DFT results

With DFT (r2SCAN), we obtain for double perovskite SnMgLa₂O₆ a lattice thermal conductivity along the a axis at room temperature from the Boltzmann transport equation with r2SCAN of 4.98 W/mK, a r2SCAN lattice thermal conductivity κL in the b direction at room temperature from the phonon Boltzmann equation of 4.21 W/mK, a c-axis lattice thermal conductivity at room temperature from the Boltzmann transport equation with r2SCAN of 4.92 W/mK, a phonon mean-free-path at a normalised accumulated thermal conductivity of 0.5 at room temperature (Peierls–Boltzmann equation, r²SCAN) of 67.0 nm, a Tr(κL)/3 of the isotopically pure material at room temperature (BTE, r2SCAN functional) of 4.68 W/mK and a fractional four-phonon contribution to the inverse lifetime of heat-carrying phonons at room temperature from Boltzmann transport theory at the r2SCAN level of 4.7 %. Calculations on WTiCaBa₃O₉ in P6₃mc with MPB, on r2SCAN with the gap of HSE06 yield a min. wavelength for anomalous dispersion (negative β2) in a waveguide of 634 nm. With hybrid DFT (HSE06), we obtain for LiNiNbO4 in P4122 a theoretical band gap Eg of 4.74 eV. Calculations on In₄Hg₂Rb in Cmmm with r2SCAN+rVV10, with independent particles yield a k_film(193 nm) of 1.34, a film n at 193 nm of 0.31 and a thickness for OD 3 at 193 nm of 91 nm. With DFT (r2SCAN), we obtain for CaF2-type cobalt disilicide a current spin polarisation (positive for majority spin) of 0.00 %, a lowest intraband plasma frequency over all polarization directions of 6.54 eV, a highest Drude plasma frequency along any direction of 6.54 eV, a ρλ product of 9.3 10⁻¹⁶ Ω m², a resistivity–mean free path product along the most favorable axis of 9.3 10⁻¹⁶ Ω m² and a resistivity × electron MFP, worst axis of 9.3 10⁻¹⁶ Ω m². With r2SCAN+rVV10, we obtain for the (101̄0) face of D019 InTi₃ a surface energy γ of 1.90 J m-2. With Boltzmann equation in the hybrid HSE06, we obtain for calcium zinc oxysulfide (CaZnOS) in P6₃mc a proportion of lattice thermal conductivity due to interband phonon tunnelling at room temperature (Boltzmann transport, HSE06) of 1.85 %, a lattice thermal conductivity anisotropy ratio κ_max/κ_min at room temperature (BTE, HSE06) of 1.34, a smallest principal value of the lattice thermal conductivity tensor at room temperature (HSE06) of 5.34 W/mK, an avg. phonon linewidth/frequency (300 K, BTE, HSE06) of 1.74 % and a direction-averaged lattice thermal conductivity κ_lat at room temperature from the HSE06 phonon BTE of 6.54 W/mK. With TASK, we obtain for terbium vanadate (TbVO₄) in I4₁/amd (remark: 4f levels left out) a theoretical TASK lowest direct band gap minus fundamental band gap of 0.00 eV. With phonons alone in r2SCAN, at 300 K, we obtain for BaPd2SnAs in P21/m an electronic mean free path ℓ at room temperature calculated with r²SCAN of 4.7 nm. Calculations on Ga₄ZnAs₄S in R3m with hybrid DFT (HSE06) yield a minimum vertical separation between the two lowest conduction bands near the CBM (HSE06, up to 5 eV) of 0.24 eV. Calculations on Ti₃CrTe₆ in R3̄ with DFT (r2SCAN) yield a theoretical band gap Eg of 0.00 eV. Calculations on ZnAg₂GeTe₄ in I4̄ (temperature: 300) with Boltzmann equation in the hybrid HSE06 yield a direction-averaged lattice thermal conductivity κ_lat at room temperature from the HSE06 phonon BTE of 1.58 W/mK, a lattice thermal conductivity along the least conductive direction at room temperature (BTE, HSE06) of 1.56 W/mK, a lattice thermal conductivity anisotropy ratio κ_max/κ_min at room temperature (BTE, HSE06) of 1.03 and an avg. phonon linewidth/frequency (300 K, BTE, HSE06) of 3.40 %. With hybrid DFT (HSE06), we obtain for Nd2O2(CO3) in Cmcm an atomic volume of 13.6 Å^3/atom. Calculations on CrPdO₂ in R3̄m with r2SCAN, for the best-conducting or the mean polarisation (remark: above a zero of ε1 at 1.65 eV that is too damped to count) yield a lowest plasmon energy ħω_p (highest-conductivity or averaged polarization) of 10.41 eV. Calculations on Ba₂O₅Se in C2/m (gap: HSE06, wavelength: 589, thickness: 500) with r2SCAN with independent particles and HSE06's gap, where absorption reaches 1 per μm (remark: 0.59 eV above the gap) yield an absorption onset (α = 1 μm⁻¹) of 4.61 eV. With DFT (r2SCAN), we obtain for Ta₁₅Ca₂O₃₂ in R3̄ a current spin polarisation (positive for majority spin) of 0.00 %, a lowest intraband plasma frequency over all polarization directions of 0.55 eV, a highest Drude plasma frequency along any direction of 0.60 eV, a ρλ product of 122.9 10⁻¹⁶ Ω m², a resistivity–mean free path product along the most favorable axis of 116.5 10⁻¹⁶ Ω m² and a resistivity × electron MFP, worst axis of 138.1 10⁻¹⁶ Ω m².